8-formula-unit SrTiO₃ perovskite supercell with 1 Ta substituted for Ti and 1 N for O, lowest-energy config. found, stress = 0, SG P1, pseudocubic a ≤ b ≤ c, single domain, 0 K, const. strain by LDA (remark: the same calculation in r2SCAN+rVV10 missed its lab check; a very soft mode makes the permittivity uncertain along one axis; the cell is polar, so this may be a frozen ferroelectric's response; omits the quantum motion that keeps real SrTiO3 non-polar) → average static permittivity ⟨εs⟩ 324, static dielectric constant ε0 in the a direction 377, static dielectric constant along b 404, zero-frequency relative permittivity for E ∥ c 190
O-deficient t-Hf₀.₅Zr₀.₅O₂ (P42/nmc) with 3.12% of O sites vacant and uncompensated, stress-free, Hf₁₆Zr₁₆O₆₂ SQS supercell, one configuration by r2SCAN (remark: the same calculation in r2SCAN+rVV10 missed its lab check) → εr^S (static, mean) 75.5, lowest principal clamped static permittivity ε^S 18.0, intermediate principal component of the static permittivity tensor (clamped) 101.4, largest principal static εr at constant strain 107.1
tetragonal (P42/nmc) ZrO2 with Er on 6.25% of the cation sites and compensating vacancies on 1.56% of the O sites, clamped to the polar phase's (111) plane at +2% biaxial strain, in its own lowest orientation, one quasi-random Zr30Er2O63 cell by r²SCAN+rVV10 (remark: this method missed its lab check; the tetragonal cell is distorted, and is tetragonal only on average) → εr^S (static, mean) 36.4, zero-frequency out-of-plane permittivity, strain-clamped, with the fourfold axis roughly 55° from the film normal 27.2, lowest principal clamped static permittivity ε^S 20.3, intermediate principal component of the static permittivity tensor (clamped) 33.3, largest principal static εr at constant strain 55.5
(In, Ta) co-doped monoclinic HfO₂ (P21/c) with 12.5% In and 12.5% Ta on the cation sites, stress-free, Hf₂₄In₄Ta₄O₆₄ SQS supercell, one configuration by HSE06 → εr^S (static, mean) 18.1, lowest principal clamped static permittivity ε^S 14.9, intermediate principal component of the static permittivity tensor (clamped) 18.9, largest principal static εr at constant strain 20.5
orthorhombic Pca2_1 Hf₀.₅Zr₀.₅O₂ doped with Ge on 3.12% of the cation sites, with uncompensated vacancies on 3.12% of the O sites, stress-free, Zr₁₆Hf₁₅GeO₆₂ SQS supercell, one configuration by r²SCAN+rVV10 (remark: not checked against measurements) → εr^S (static, mean) 23.4, direction-averaged optical permittivity 5.13, static dielectric constant along the long a axis at fixed strain 20.0, static dielectric constant along b at fixed strain 25.4, static relative permittivity εr along the polar c-axis at constant strain 24.8
tetragonal P42/nmc ZrO₂ with Sn substituting 6.25% of the cations, stress-free, Zr₃₀Sn₂O₆₄ SQS supercell, one configuration by HSE06 (remark: the same calculation in r2SCAN+rVV10 missed its lab check) → εr^S (static, mean) 59.0, lowest principal clamped static permittivity ε^S 18.4, intermediate principal component of the static permittivity tensor (clamped) 77.7, largest principal static εr at constant strain 81.1
perovskite SrHfO3 with 2 Ta for Hf and 1 Sr vacancy in 8 formula units, lowest arrangement found, stress-free, space group P1, pseudocubic axes a ≤ b ≤ c, single domain at 0 K and fixed strain by PBEsol (remark: the same calculation in r2SCAN+rVV10 missed its lab check; the cell is polar, so this may be a frozen ferroelectric's response) → average static permittivity ⟨εs⟩ 37.5, static dielectric constant ε0 in the a direction 37.8, static dielectric constant along b 38.8, zero-frequency relative permittivity for E ∥ c 36.0
Ce-doped polar orthorhombic ZrO₂ (Pca2₁) with Ce on 12.5% of cation sites, (111) film, biaxial strain ε = -2%, one quasi-random cation arrangement in a Zr₂₈Ce₄O₆₄ cell by r2SCAN (remark: not checked against measurements) → εr^S (static, mean) 28.5, low-frequency dielectric constant along the growth direction at constant strain 29.5, direction-averaged optical permittivity 5.29, static dielectric constant along the long a axis at fixed strain 22.9, static dielectric constant along b at fixed strain 28.6, static relative permittivity εr along the polar c-axis at constant strain 33.9
polar orthorhombic (Pca21) ZrO₂ with Lu on 6.25% of the cation sites and compensating vacancies on 1.56% of the O sites, (111) film, biaxial strain ε = 0%, one quasi-random cation arrangement in a Zr₃₀Lu₂O₆₃ cell by r2SCAN (remark: not checked against measurements) → εr^S (static, mean) 25.6, low-frequency dielectric constant along the growth direction at constant strain 25.3, direction-averaged optical permittivity 4.95, static dielectric constant along the long a axis at fixed strain 21.5, static dielectric constant along b at fixed strain 27.2, static relative permittivity εr along the polar c-axis at constant strain 28.3
In-doped SrTiO₃ perovskite with 1 In on Ti sites and 1 interstitial hydrogen per 4 f.u., lowest-energy config. found, stress = 0, SG P1, pseudocubic a ≤ b ≤ c, single domain, 0 K, const. strain by PBEsol (remark: the same calculation in r2SCAN+rVV10 missed its lab check; a very soft mode makes the permittivity uncertain along one axis; functionals disagree over twofold along one direction; the cell is polar, so this may be a frozen ferroelectric's response; omits the quantum motion that keeps real SrTiO3 non-polar) → average static permittivity ⟨εs⟩ 138, static dielectric constant ε0 in the a direction 64.1, static dielectric constant along b 327, zero-frequency relative permittivity for E ∥ c 23.6
perovskite SrTiO₃ with 1 Ti replaced by Si in a supercell of 4 formula units, T = 0 K, single domain, constant-strain conditions, stress-free P4/m geometry, pseudo-cubic c ≥ b ≥ a by r²SCAN+rVV10 with PBEsol's Born charges and ε∞ (remark: this method missed its lab check; omits the quantum motion that keeps real SrTiO3 non-polar) → average static permittivity ⟨εs⟩ 106, static dielectric constant ε0 in the a direction 115, static dielectric constant along b 115, zero-frequency relative permittivity for E ∥ c 87.5
polar orthorhombic (Pca21) HfO₂ with Ba on 3.12% of the cation sites and compensating vacancies on 1.56% of the O sites, (001) film, biaxial strain ε = +3%, one quasi-random cation arrangement in a Hf₃₁BaO₆₃ cell by r²SCAN+rVV10 (remark: not checked against measurements) → εr^S (static, mean) 26.4, low-frequency dielectric constant along the growth direction at constant strain 28.3, direction-averaged optical permittivity 4.67, static dielectric constant along the long a axis at fixed strain 20.9, static dielectric constant along b at fixed strain 30.0, static relative permittivity εr along the polar c-axis at constant strain 28.3
perovskite-type CaZrO₃, (001) film, -2% epitaxial strain, P21/m phase, pseudocubic a ≤ b, monodomain, at constant strain and T = 0 K by LDA (remark: not checked against measurements) → average static permittivity ⟨εs⟩ 34.3, static k value in the film thickness direction 34.1, static dielectric constant ε0 in the a direction 22.2, static dielectric constant along b 46.6, zero-frequency relative permittivity for E ∥ c 34.1
monoclinic (P21/c) HfO2, clamped to the polar phase's (101) plane at +3% biaxial strain, in its own lowest orientation by LDA (remark: not checked against measurements) → εr^S (static, mean) 17.6, static permittivity normal to the film (at fixed strain, with its long axis at about 45° to the film's normal, its twofold axis in the film's plane and the normal within its obtuse angle) 19.0, direction-averaged optical permittivity 5.11, lowest principal clamped static permittivity ε^S 14.7, intermediate principal component of the static permittivity tensor (clamped) 17.9, largest principal static εr at constant strain 20.1
P42/nmc tetragonal HfO₂ containing 12.5% aluminum and 12.5% tantalum on the metal sites, stress-free, Hf₂₄Al₄Ta₄O₆₄ SQS supercell, one configuration by r²SCAN+rVV10 (remark: this method missed its lab check; the tetragonal cell is distorted, and is tetragonal only on average) → εr^S (static, mean) 24.9, lowest principal clamped static permittivity ε^S 16.4, intermediate principal component of the static permittivity tensor (clamped) 24.2, largest principal static εr at constant strain 34.0
P42/nmc tetragonal ZrO₂ containing 3.12% magnesium and 6.25% tantalum on the metal sites, stress-free, Zr₂₉Ta₂MgO₆₄ SQS supercell, one configuration by LDA (remark: the same calculation in r2SCAN+rVV10 missed its lab check; functionals disagree widely) → εr^S (static, mean) 48.2, lowest principal clamped static permittivity ε^S 21.5, intermediate principal component of the static permittivity tensor (clamped) 55.8, largest principal static εr at constant strain 67.4
indium-doped ZrO₂, monoclinic P21/c polymorph, 6.25% cation-site substitution, 1.56% of O sites vacant as compensation, εxx = εyy = +2% referred to the polar phase's (111) plane, this phase's own lowest-energy orientation, one SQS realization, Zr₃₀In₂O₆₃ by PBEsol (remark: not checked against measurements) → εr^S (static, mean) 21.7, ε⊥ at constant strain (long axis ≈55°, twofold axis ≈55° to the film normal, normal within the obtuse monoclinic angle) 22.2, direction-averaged optical permittivity 5.42, lowest principal clamped static permittivity ε^S 18.4, intermediate principal component of the static permittivity tensor (clamped) 22.9, largest principal static εr at constant strain 23.9
perovskite SrTiO₃:In,Nb (1 In_Ti + 1 Nb_Ti per 4 f.u.), lowest-energy config. found, stress = 0, SG P1, pseudocubic a ≤ b ≤ c, single domain, 0 K, const. strain by LDA (remark: the same calculation in r2SCAN+rVV10 missed its lab check; a very soft mode makes the permittivity uncertain along one axis; functionals disagree on how polar it is; the cell is polar, so this may be a frozen ferroelectric's response; omits the quantum motion that keeps real SrTiO3 non-polar) → average static permittivity ⟨εs⟩ 148, static dielectric constant ε0 in the a direction 113, static dielectric constant along b 181, zero-frequency relative permittivity for E ∥ c 149
polar orthorhombic (Pca21) HfO₂ with Sc on 6.25% of the cation sites and compensating vacancies on 1.56% of the O sites, stress-free, Hf₃₀Sc₂O₆₃ SQS supercell, one configuration by r²SCAN+rVV10 → εr^S (static, mean) 20.8, static dielectric constant along the long a axis at fixed strain 18.5, static dielectric constant along b at fixed strain 22.1, static relative permittivity εr along the polar c-axis at constant strain 21.7
(Lu, Ta) co-doped monoclinic ZrO₂ (P21/c) with 12.5% Lu and 12.5% Ta on the cation sites, stress-free, Zr₂₄Lu₄Ta₄O₆₄ SQS supercell, one configuration by LDA → εr^S (static, mean) 19.8, lowest principal clamped static permittivity ε^S 15.9, intermediate principal component of the static permittivity tensor (clamped) 20.7, largest principal static εr at constant strain 22.7
monoclinic (P21/c) ZrO2 with Sr on 3.12% of the cation sites and compensating vacancies on 1.56% of the O sites, clamped to the polar phase's (001) plane at -2% biaxial strain, in its own lowest orientation, one quasi-random Zr31SrO63 cell by PBEsol (remark: not checked against measurements) → εr^S (static, mean) 19.7, ε⊥ at constant strain (long axis ∥ film normal, twofold axis in the film plane) 16.8, direction-averaged optical permittivity 5.28, lowest principal clamped static permittivity ε^S 16.6, intermediate principal component of the static permittivity tensor (clamped) 20.8, largest principal static εr at constant strain 21.8
Gd-doped tetragonal (P42/nmc) Hf₀.₅Zr₀.₅O₂ with Gd on 6.25% of cation sites and compensating vacancies on 1.56% of O sites, εxx = εyy = +2% referred to the polar phase's (111) plane, this phase's own lowest-energy orientation, one SQS realization, Hf₁₅Zr₁₅Gd₂O₆₃ by LDA (remark: the same calculation in r2SCAN+rVV10 missed its lab check; the tetragonal cell is distorted, and is tetragonal only on average) → εr^S (static, mean) 33.8, zero-frequency out-of-plane permittivity, strain-clamped, with the fourfold axis roughly 55° from the film normal 29.2, lowest principal clamped static permittivity ε^S 21.1, intermediate principal component of the static permittivity tensor (clamped) 37.2, largest principal static εr at constant strain 42.9
rutile TiO2 with 1 Sn for Ti in 8 formula units, stress-free, space group C2/m, the ideal rutile cell's axes a ≤ b, single domain at 0 K and fixed strain by PBEsol (remark: the same calculation in r2SCAN+rVV10 missed its lab check; undoped rutile TiO2 comes out much too soft) → average static permittivity ⟨εs⟩ 281, static dielectric constant ε0 in the a direction 279, static dielectric constant along b 279, zero-frequency relative permittivity for E ∥ c 285
tetragonal (P42/nmc) Hf0.5Zr0.5O2 with Al on 3.12% of the cation sites, Sc on 3.12% of the cation sites and compensating vacancies on 1.56% of the O sites, stress-free, one quasi-random Hf15Zr15AlScO63 cell by r2SCAN (remark: the same calculation in r2SCAN+rVV10 missed its lab check; the tetragonal cell is distorted, and is tetragonal only on average) → εr^S (static, mean) 39.0, lowest principal clamped static permittivity ε^S 19.8, intermediate principal component of the static permittivity tensor (clamped) 39.5, largest principal static εr at constant strain 57.7